Computed values

Task: estimate the DFT (PBEsol) result for Ta3Al4 in I4/mmm.
Answer: mean atomic volume 16.7 Å³ per atom